Calculated properties

formula	space group	system	method	remark	result
Pd2Al3	P-3m1	D513 structure, in shear on (11-20) along [0001], other stresses relaxed	r2SCAN	the indices depend on the axes' setting, which may be turned 180° about c from the usual one	strain along the plane normal under 18.4% shear 1.2 %; strain along the plane normal under 19.2% shear 0.9 %; strain along the plane normal under 21% shear 0.2 %
CoSi2	Fm-3m	cubic fluorite, shear plane (111), shear direction [1-10], all other σ_ij = 0	r2SCAN	past the first instability in r2SCAN	strain along the plane normal under 35% shear -5.2 %; strain along the plane normal under 36.8% shear -5.4 %; strain along the plane normal under 38.5% shear -5.7 %; strain along the plane normal under 42% shear -3.6 %
PtAl2	Fm-3m	fluorite-type structure, at 8 GPa hydrostatic pressure, shear on (001) along [110] with other stresses relaxed, stress and strain relative to the pressurized state	r2SCAN	past the first instability in r2SCAN	strain along the plane normal under 10.5% shear -1.6 %; strain along the plane normal under 14% shear -2.9 %; strain along the plane normal under 17.5% shear -4.7 %; strain along the plane normal under 21% shear -6.6 %; strain along the plane normal under 24.5% shear -8.9 %; strain along the plane normal under 28% shear -11.4 %
Si	Fd-3m	ordered substitutional alloy with N occupying 1/16 of the Si sites, Si15N (R3m), uncharged cell, pure shear stress on (111) along [11-2], other stresses zero	r2SCAN	the cell distorts with no load, and only one orientation of that was followed	strain along the plane normal under 15.8% shear 0.0 %; strain along the plane normal under 16.2% shear 0.0 %
CuBe	Pm-3m	shear plane (110), shear direction [001], remaining stresses zero	r2SCAN	-	strain along the plane normal under 1.4% shear 0.0 %; strain along the plane normal under 3.5% shear 0.2 %; strain along the plane normal under 7% shear 0.9 %; strain along the plane normal under 10.5% shear 2.0 %